Crystal  Space group  System  Functional  Remark  Result
cubic scandium oxide  No. 206  tungsten interstitial, under the most favorable growth conditions for the defect  r2SCAN with HSE06 band edges  further charges may be stable  formation energy at the VBM for charge state +6 -9.70 eV; formation energy at the VBM for charge state +5 -8.09 eV; formation energy at the VBM for charge state +4 -6.09 eV; formation energy at the VBM for charge state +3 -3.71 eV; formation energy at the VBM for charge state +2 -0.79 eV; formation energy at the VBM for charge state +1 2.29 eV
In7GeIrO8  No. 216  chlorine dopant on an oxygen site, crystallographic site 16e at (0.88, 0.88, 0.88), synthesis conditions most favoring the defect  r2SCAN with HSE06 band edges  further charges may be stable  formation energy at the VBM for charge state +1 -0.42 eV; formation energy at the VBM for charge state 0 0.95 eV
CuNbO3  C2/m  Ti on Nb's site, site 4h at 0 0.2 0.5, in the growth that favours it most  r2SCAN with HSE06 band edges  further charges may be stable  formation energy at the VBM for charge state 0 0.61 eV; formation energy at the VBM for charge state -1 1.10 eV
indium disilicate  No. 12  oxygen self-interstitial, under the most favorable growth conditions for the defect  r2SCAN with HSE06 band edges  -  formation energy at the VBM for charge state +2 0.21 eV
orthorhombic Y2TiO5  Pnma  interstitial Y, in the growth that favours it most  r2SCAN with HSE06 band edges  further charges may be stable  formation energy at the VBM for charge state +1 -0.44 eV
bismuth silicon oxide  No. 197  europium dopant on a bismuth site, under the most favorable growth conditions for the defect  r2SCAN with HSE06 band edges  -  formation energy at the VBM for charge state 0 0.81 eV
Ca2VO4Cl  No. 57  lanthanum dopant on a calcium site, Wyckoff position 4d (0.36, 0.53, 0.25), growth conditions most favorable for the defect  r2SCAN with HSE06 band edges  further charges may be stable  formation energy at the VBM for charge state 0 0.83 eV
AgNb3O8  Ibam  interstitial O, in equilibrium with the phases into which the crystal would decompose  r2SCAN with HSE06 band edges  further charges may be stable  formation energy at the VBM for charge state +1 1.02 eV
ordered Hf0.5Zr0.5O2  No. 4  zirconium-on-hafnium antisite defect, under the most favorable growth conditions for the defect  r2SCAN with HSE06 band edges  further charges may be stable  formation energy at the VBM for charge state 0 -0.01 eV
Hf2ON2  No. 1  iron dopant on a hafnium site, Wyckoff 1a (0.04, 0.25, 0.78), at the chemical potential limit that most favors the defect  r2SCAN with HSE06 band edges  further charges may be stable  formation energy at the VBM for charge state -4 13.03 eV
monoclinic hafnium oxide  No. 14  silver interstitial, under the most favorable growth conditions for the defect  r2SCAN with HSE06 band edges  further charges may be stable  formation energy at the VBM for charge state +2 0.04 eV
3R-MoS2  R3m  Mo vacancy, in the growth that favours it most  r2SCAN+rVV10 with HSE06 band edges  -  formation energy at the VBM for charge state -2 5.82 eV; formation energy at the VBM for charge state -3 7.40 eV; formation energy at the VBM for charge state -4 8.86 eV